{"compound": "HfNi2Te3", "space_group": "C2/m", "system": "(001) surface, slab thickness = 21.3 Å", "method": "GGA-PBEsol", "E_vac − EF [eV]": 4.63}
{"compound": "Y2RhSi2", "space_group": "P4/mbm", "system": "(100) surface, 9.7 Å film", "method": "N12", "E_vac − EF [eV]": 3.06}
{"compound": "AsSn3Te2", "space_group": "C2/m", "system": "(001) surface, slab thickness = 13.1 Å", "method": "vdW-DF3-opt1", "E_vac − EF [eV]": 4.81}
{"compound": "LaPdGaAl", "space_group": "R3m", "system": "(11-20) surface, 4.2 Å film", "method": "GGA-PBEsol", "E_vac − EF [eV]": 3.88}